DFT results

crystal  system  theory  remark  lowest eigenvalue of the elastic dipole tensor in charge state 0 (positive for lattice expansion) [eV]  P2 (q = 0), elastic dipole tensor eigenvalue with P1 ≤ P2 ≤ P3 (positive for expansion) [eV]  largest principal value of the elastic dipole tensor in charge state 0 (positive for lattice expansion) [eV]
sapphire (Al₂O₃)  C replacing O paired with C replacing Al, ground-state configuration in each charge state  DD-r2SCAN  the supercell may bias an open shell's anisotropy; not checked against measurements  -1.9  2.3  14.4